First-principles data

| crystal | space group | functional | theoretical density [g/cm3] | unit cell dimension a [Å] | lattice parameter c [Å] | mean distance between the sodium site and the 12 closest atoms [Å] | measured |
|---|---|---|---|---|---|---|---|
| sodium metaniobate | R3m | r2SCAN | 4.380 | 5.583 | 6.905 | 2.813 | NaNbO3 (Pbcm): density = 4.57 g/cm³ (theoretical (X-ray) density) |